| Formula | Space group | System | Theory | Remark | Defect formation energy [eV] |
|---|---|---|---|---|---|
| GeBi2Te4 | R3m | neutral germanium vacancy (V_Ge), 28-atom supercell, elemental reference states | rVV10 | - | 1.30 |
| ordered Ge0.5Si2.5C | Pmm2 | neutral carbon vacancy (V_C) (site 2 of 2), 32-atom supercell, elemental reference states | PET-OMat-S (machine-learned potential) | - | 1.67 |
| ordered Ga0.25Al0.75N | C222 | neutral gallium vacancy (V_Ga), -2.4% equibiaxial strain in (110) ∥ cubic {100}, supercell size: 32 atoms, pure elemental reservoirs | MACE-MPA-0 (machine-learned potential) | - | 6.96 |
| ordered Sc0.6Al0.4N | C2/m | neutral nitrogen vacancy (V_N) (next to 3 Al and 3 Sc), 30-atom supercell, elemental reference states | DFT-PBEsol | - | 3.58 |
| PtTe | R-3m | neutral platinum-on-tellurium antisite defect (Pt_Te), platinum-rich, 28 atoms/cell | r2SCAN+rVV10 | doubtful: it includes the strain energy of another functional's geometry | 1.63 |
| GeSi5 | P-3m1 | neutral germanium-on-silicon antisite defect (Ge_Si) (site 1 of 5), germanium-rich, 48 atoms/cell | PET-OMat-S (machine-learned potential) | - | 0.06 |
| ordered Ga0.4Al0.6As | P1 | neutral aluminum vacancy (V_Al) (site 3 of 3), 30-atom supercell, elemental reference states | SevenNet-l3i5 (machine-learned potential) | - | 2.70 |
| YHf2Zr | Pmm2 | neutral hafnium-on-zirconium antisite defect (Hf_Zr), 32-atom supercell, elemental reference states | DFT (r2SCAN) | - | 0.04 |
| Ti2TaAl5 | P4/mmm | neutral tantalum vacancy (V_Ta), 32-atom supercell, elemental reference states | DFT-PBE | doubtful: it includes the strain energy of another functional's geometry | 1.40 |
| cubic spinel trigermanium tetranitride | - | neutral nitrogen vacancy (V_N), germanium-rich, 28 atoms/cell | MACE-MPA-0 (machine-learned potential) | - | 1.94 |
| ordered W0.5Mo0.5N | P3m1 | neutral molybdenum vacancy (V_Mo) (site 1 of 2), 32-atom supercell, elemental reference states | DFT-PBEsol | doubtful: it includes the strain energy of another functional's geometry | 0.86 |
| Li | R-3m | neutral Li interstitial, under +2% of biaxial strain in the (111) plane, 36-atom cell, from the pure elements | MEAM (force field) | doubtful | 0.63 |